DFT results

[r²SCAN+rVV10 on r²SCAN geometries] Rh (space group Fm-3m), cleavage through a sheet of Ti on Rh sites in the (111) plane, 4.0 Ti per nm² or 1 per 4 primitive cells of the plane, neutral cell, cut between atomic planes 2.19 Å apart (remark: not checked against measurements; r2SCAN probably overstates the clean faces' magnetism): relaxed work of separation W_sep (both surfaces combined) = 5.51 J/m2
[PBEsol on rescaled r²SCAN geometries] HfN (space group Fm-3m), decohesion between adjacent (111) planes, stepped cleavage surface, 3.20 Å × 5.54 Å surface cell (remark: not checked against measurements; may be of another magnetic state): relaxed work of separation W_sep for the lowest-energy structure found with r2SCAN (both surfaces combined) = 5.68 J/m2
[r²SCAN+rVV10 on r²SCAN geometries] Mo (space group Im-3m), brittle cleavage along a (100) sheet of W solutes occupying Mo lattice sites, 2.52 W atoms/nm² (1 per 4 primitive surface cells), charge-neutral supercell, cleaved between atomic layers 1.58 Å apart (remark: not checked against measurements; r2SCAN probably overstates the clean faces' magnetism): relaxed work of separation W_sep (both surfaces combined) = 7.67 J/m2
[PBEsol on rescaled r²SCAN geometries] BaF2 (space group Fm-3m), decohesion between adjacent (100) planes, fluorite type, cut sharing a single atomic layer between the two halves, F termination top and bottom (remark: not checked against measurements): relaxed work of separation W_sep in the 1×1 surface cell (both surfaces combined) = 1.367 J/m2
[PBEsol on rescaled r²SCAN geometries] Ir (space group Fm-3m), brittle cleavage along a (111) sheet of Ta solutes occupying Ir lattice sites, 3.91 Ta atoms/nm² (1 per 4 primitive surface cells), charge-neutral supercell, cleaved between atomic layers 2.22 Å apart (remark: not checked against measurements): relaxed work of separation W_sep (both surfaces combined) = 5.52 J/m2
[RPBE on rescaled r²SCAN geometries] CoSi (space group P213), decohesion between adjacent (100) planes, B20 prototype, cleavage between layers separated by 1.28 Å, symmetric mixed Co/Si termination (remark: not checked against measurements; may be of another magnetic state): relaxed work of separation W_sep in the 1×1 surface cell (both surfaces combined) = 3.53 J/m2, rigid W_sep (both faces together, unrelaxed) = 3.75 J/m2, critical stress σ_c for rigid cleavage, estimated at the r²SCAN peak-stress opening = 29.9 GPa
[r2SCAN] TaN (space group P-6m2), decohesion between adjacent (01-12) planes, WC-type, cleaved between atomic layers 0.42 Å apart to give N- and Ta-terminated surfaces (remark: not checked against measurements; r2SCAN probably overstates the clean faces' magnetism): relaxed work of separation W_sep in the 1×1 surface cell (both surfaces combined) = 6.63 J/m2, rigid W_sep (both faces together, unrelaxed) = 8.81 J/m2, peak tensile stress in unrelaxed cleavage = 72.2 GPa, crack opening at the maximum of the traction–separation curve = 0.52 Å, rigid separation energy per cut bond = 1.57 eV
[PBEsol on rescaled r²SCAN geometries] NiAl (space group Pm-3m), decohesion between adjacent (210) planes, interlayer spacing 0.64 Å at the cut, Ni termination on one face and Al on the other (remark: not checked against measurements; may be of another magnetic state): relaxed work of separation W_sep in the 1×1 surface cell (both surfaces combined) = 4.54 J/m2, rigid W_sep (both faces together, unrelaxed) = 4.76 J/m2, critical stress σ_c for rigid cleavage, estimated at the r²SCAN peak-stress opening = 26.9 GPa
[HSE06 on r²SCAN geometries] KTaO3 (space group Pm-3m), decohesion between adjacent (100) planes, cubic perovskite phase, stepped separation surface modelled in a 5.64 Å × 5.64 Å cell (remark: not checked against measurements; may depend on the slab's thickness): relaxed work of separation W_sep for the lowest-energy structure found with r2SCAN (both surfaces combined) = 2.10 J/m2